Simulation summary

* bare Rh(111), surface Rh atom (bonded to 9 Rh, and to 2 O of the adsorbate; 0.1 Å above the adsorbate-free surface's top heavy atom; one of 2 alike) beside intact adsorbed RuO4, coverage 1.01 per nm²: PBEsol ΔSCF on r²SCAN+rVV10 geometries (remark: its lab check passed, but had no case like this; partly dissociated, with a bond stretched by over 18%; at best metastable, as a reacted form is lower) core-level Rh 3d5/2 binding energy (from the Fermi level, calibrated to one measured line) 307.39 eV, core-level Rh 3d5/2 binding-energy shift (relative to the substrate's own line) 0.17 eV